Simulation summary

According to r²SCAN+rVV10, Rh(100) [Fm-3m] on AlInAs2(001) [P-4m2] [zincblende (100)] (remark: this method failed a lab check: work of separation) has an interfacial work of separation of 2.78 J/m².

At the r²SCAN+rVV10 level, Pna21 BiInO3(110) on Fm-3m MgS(100) shows an interfacial work of separation of 0.78 J/m², a shortest nearest-neighbor distance across the interface of 1.98 Å and an interfacial dipole shift of -0.76 eV.